* bare anatase TiO2(101), etch step *OH + *OH → *O + H2O(g) (H2O forming from OH and a neighbouring OH; once the site has reacted with 2 HBr), 1.16 nm² cell: r2SCAN+rVV10 change in the cell's outward dipole (at the transition state, from the surface before the step) -0.04 e Å, highest occupied level of the slab (after the step, with any gaseous product gone, relative to vacuum) -7.30 eV, lowest unoccupied level of the slab (after the step, with any gaseous product gone, relative to vacuum) -5.44 eV, change in the cell's outward dipole (after the step, with any gaseous product gone, from the surface before the step) 0.07 e Å
* α-cristobalite SiO2(101) with a single-silanol density of 4.9 nm⁻², reaction B-O-H* + SiCl4 → B-O-SiCl3* + HCl (next cycle's ligand exchange; following O-H* + BCl3 → O-BCl2* + HCl and then O-BCl2* + H2O → O-BCl(OH)* + HCl and then O-BCl(OH)* + H2O → O-B(OH)2* + HCl; the grafted B is bonded to one O of the surface), cell area 1.63 nm²: r2SCAN+rVV10 change in the cell's outward dipole (after the step, with any gaseous product gone, from the surface before the step) 0.23 e Å
* α-Al2O3(0001) hydroxylated to 5.1 terminal OH/nm² and 5.1 bridging OH/nm², reaction O-H* + SiH2Cl2 → O-SiH2Cl* + HCl (first ligand exchange), cell area 1.37 nm²: r2SCAN+rVV10 change in the cell's outward dipole (after the step, with any gaseous product gone, from the surface before the step) 0.02 e Å
* H-terminated Si(100)-(2×1) with one H per dimer atom, reaction Si-H* + Cu(hfac)(vtms) → Si-Cu(vtms)* + Hhfac (ligand exchange on a hydrogen-ended surface; vtms = vinyltrimethylsilane), cell area 1.18 nm²: r2SCAN+rVV10 (remark: crowded by its periodic images) change in the cell's outward dipole (at the transition state, from the surface before the step) 0.23 e Å, Hirshfeld charge of the reacting Si atom (at the transition state) -0.03 e, Hirshfeld charge of the reacting H atom (at the transition state) 0.02 e, Hirshfeld charge of the reacting Cu atom (at the transition state) 0.30 e
* pristine GaP(110), reaction NH3(g) → NH2* + H* (dissociative adsorption; NH2 goes to the Ga atom and H to the P atom) at two bonded surface atoms (bare Ga and bare P), cell area 1.25 nm²: r2SCAN+rVV10 change in the cell's outward dipole (at the transition state, from the surface before the step) 0.19 e Å, change in the cell's outward dipole (with the products adsorbed, from the surface before the step) -0.01 e Å
* Ge(110), with one H on each top Ge atom, etch step (*Ge)GeF3 → *GeF + GeF2(g) (GeF2 leaving; once the site has reacted with 2 HF), 1.36 nm² cell: r2SCAN+rVV10 (remark: may include the relief of strain in an etched pit) change in the cell's outward dipole (after the step, with any gaseous product gone, from the surface before the step) 0.32 e Å
* H-terminated 4H-SiC(000-1) (one H per surface C atom), etch step H2O2(g) → H2O (near the surface, with no covalent bond to it) + O (on the site's neighbour Si and a further C), with the surface's Si-C parted (the first reaction of H2O2 near the C-Si back bond of (*Si)3CH), cell area 0.98 nm²: r2SCAN+rVV10 (remark: a structure isn't fully relaxed; on the hexagonally stacked one of this polytype's two terraces) change in the cell's outward dipole (at the transition state, from the surface before the step) -0.37 e Å
* GaAs(110) (clean surface), etch step (*As)2(*AsH)GaF → the surface without it + GaF(g) (GaF leaving; once the site has reacted with 1 HF), cell area 1.35 nm²: r2SCAN+rVV10 change in the cell's outward dipole (after the step, with any gaseous product gone, from the surface before the step) 0.20 e Å